First-principles data

Task: estimate the r²SCAN result for Ba2TlBi (Fm-3m).
Answer: density 7.26 g/cm³, energy above competing phases 188 meV/atom, cohesive energy 2.85 eV/atom and states at Fermi level 0.87 per eV per atom

Q: What does r²SCAN give for Y3Ni2Rh2Pb13 (P4232)?
A: The density is 10.98 g/cm³, the energy above competing phases is 77 meV/atom, the cohesive energy is 3.69 eV/atom and the states at Fermi level is 0.40 per eV per atom.

Task: estimate the r²SCAN result for Ni3Sb (P63/mmc).
Answer: density 9.84 g/cm³, cohesive energy 4.21 eV/atom and states at Fermi level 0.805 per eV per atom

Q: What does r2SCAN+rVV10 give for KReP2 (P63/mmc)?
A: The density is 6.29 g/cm³, the energy above competing phases is 92 meV/atom and the cohesive energy is 4.39 eV/atom.

Task: estimate the rev-vdW-DF2 result for AuTe2Cl (Cmcm).
Answer: density 7.41 g/cm³, energy above competing phases 40 meV/atom and states at Fermi level 0.04 per eV per atom

Task: estimate the r2SCAN+rVV10 result for AgNbCl6 (P1).
Answer: density 3.35 g/cm³ and cohesive energy 3.56 eV/atom

Task: estimate the r²SCAN result for TcRu2RhB6 (P-6m2).
Answer: density 8.25 g/cm³, cohesive energy 6.52 eV/atom and states at Fermi level 0.251 per eV per atom

Experiment gives MgWO4 (P2/c) a density of 6.89 g/cm³.
Q: What does r2SCAN+rVV10 give for MgWO4 (C2/m)?
A: The density is 6.89 g/cm³, the energy above competing phases is 47 meV/atom and the cohesive energy is 6.25 eV/atom.

Q: What does r²SCAN give for K2CaBeF6 (Fm-3m)?
A: The density is 3.12 g/cm³, the energy above competing phases is 153 meV/atom and the cohesive energy is 4.73 eV/atom.

Task: estimate the r²SCAN result for LiBS2 (I-42d).
Answer: density 2.30 g/cm³, energy above competing phases 3 meV/atom and cohesive energy 4.34 eV/atom

Task: estimate the r²SCAN result for Ni2Sc2Se3 (Imm2).
Answer: density 5.33 g/cm³, energy above competing phases 217 meV/atom and cohesive energy 4.75 eV/atom

Task: estimate the r²SCAN result for HoPd5Ge (P4/mmm).
Answer: density 10.97 g/cm³ and states at Fermi level 0.148 per eV per atom

In experiments on SnTaS2 (P63/mmc), the density is 7.31 g/cm³ (density from cell, neutron powder diffraction).
Q: What does r²SCAN give for SnTaS2 (P-6m2)?
A: The density is 7.19 g/cm³, the energy above competing phases is 4 meV/atom, the cohesive energy is 5.22 eV/atom and the states at Fermi level is 0.26 per eV per atom.

Task: estimate the r²SCAN result for BaSrNF (R3m).
Answer: density 5.14 g/cm³ and cohesive energy 4.39 eV/atom

Q: What does r²SCAN give for Ti2V2BeC4 (P3m1)?
A: The density is 5.17 g/cm³, the energy above competing phases is 75 meV/atom, the cohesive energy is 6.55 eV/atom and the states at Fermi level is 0.36 per eV per atom.

Experiment gives GaTe (monoclinic, C2/m) a density of 5.44 g/cm³.
Q: What does r2SCAN+rVV10 give for hexagonal GaTe (P63/mmc)?
A: The density is 5.38 g/cm³, the energy above competing phases is -83 meV/atom and the cohesive energy is 3.18 eV/atom.

Q: What does r2SCAN+rVV10 give for Lu2BiO2 (I4/mmm)?
A: The density is 10.49 g/cm³, the energy above competing phases is -59 meV/atom, the cohesive energy is 6.40 eV/atom and the states at Fermi level is 0.11 per eV per atom.

Task: estimate the r2SCAN+rVV10 result for BaPb2P2 (P63/mmc).
Answer: density 6.15 g/cm³, energy above competing phases 46 meV/atom and cohesive energy 3.69 eV/atom

Task: estimate the r²SCAN result for Li2Pt (P-3m1).
Answer: density 8.66 g/cm³, energy above competing phases -53 meV/atom, cohesive energy 3.50 eV/atom and states at Fermi level 0.22 per eV per atom

Task: estimate the r²SCAN result for Li2LuYO4 (P4/mmm).
Answer: density 6.66 g/cm³, energy above competing phases 253 meV/atom and cohesive energy 5.80 eV/atom

Task: estimate the r²SCAN result for LaOsSi (P4/nmm).
Answer: density 9.07 g/cm³, energy above competing phases -39 meV/atom, cohesive energy 6.28 eV/atom and states at Fermi level 0.72 per eV per atom

Task: estimate the r2SCAN+rVV10 result for r-BS (R-3m).
Answer: density 2.59 g/cm³, energy above competing phases -47 meV/atom and cohesive energy 5.18 eV/atom

Q: What does r2SCAN+rVV10 give for SrB2C2 (P4/mbm)?
A: The density is 3.75 g/cm³, the cohesive energy is 6.37 eV/atom and the states at Fermi level is 0.088 per eV per atom.

Q: What does r2SCAN+rVV10 give for KMgHF2 (Pmma)?
A: The density is 2.73 g/cm³, the energy above competing phases is 13 meV/atom and the cohesive energy is 3.90 eV/atom.